DFT results

Si on Hf's site near the interface of monoclinic HfO2(001) on amorphous SiO2, depth 1.3 Å into m-HfO2 measured from interface 1, 7 O neighbours
functional: HSE06
remark: one site in one model; this method missed its lab check
thermodynamic transition level ε(0/-2) referenced to the valence band maximum of monoclinic HfO2: 5.11 eV
(0/-2) charge transition level below the CBM of monoclinic HfO2: 0.57 eV
thermodynamic charge-state transition energy (0/-2) measured from the valence band top of amorphous SiO2: 5.65 eV
EC − Et (0/-2, a-SiO2): 1.82 eV